Simulation summary

crystal  symmetry  case  theory  remark  substitutional energy [eV]
tetragonal Sc2RuBi  P4/mmm  substitutional Hf impurity at the Sc site, 1 out of 16  TM  doubtful: it includes the strain energy of another functional's geometry  0.3
monoclinic Ge3AsP2  C2/m  substitutional In impurity at the Ge site (next to 1 Ge and 3 P), 1 out of 18  rVV10  -  0.3